DFT results

- TiAuCu2 intermetallic (space group #123): rVV10 mean density of states in a window of roughly ±0.2 eV centred on EF 0.763 states/eV per atom, Fermi-surface average of vF 2.647 10⁵ m/s, spin polarisation near the Fermi level 23.96 %, largest on-site spin moment 0.346 Bohr magnetons